First-principles data

We ran r²SCAN on Ag2 Co1 O5 (#15) and found that its E_form is -0.26 eV atom⁻¹. We ran HSE06 on stannite-type Ag2ZnSnS4 and found that its computed minimum direct band gap is 1.35 eV. When the point defect Mn_Mg in Ga1 Mg2 N4 Sb1 (#7) is calculated with the study of a defect (r2SCAN, against HSE06's band edges), the formation energy of the defect with the Fermi level at mid-gap, under growth conditions that favour it is 1.58 eV. When 1T-MnSe2 (#164) is calculated with r²SCAN, the E_form is -0.68 eV atom⁻¹. When MnSe2 (Pa-3) is measured, the formation enthalpy is -40 kcal/mol. We ran r2SCAN+rVV10 on a C1 F5 N1 O1 S1(012) slab (#62) and found that its surface energy σ is 0.11 J/m^2. We ran r2SCAN+rVV10 on Cd2 S1 Se1 (#156) and found that its bulk modulus B is 58 GPa. We ran DD-r2SCANH on Al1 S1 (#160) and found that its offset of the lowest direct gap above the band gap computed with DD-r²SCANH is 1.09 eV. When Cr1 N12 Ta11 (#5) is calculated with r²SCAN, the total magnetic moment per atom is 0.05 μB per atom.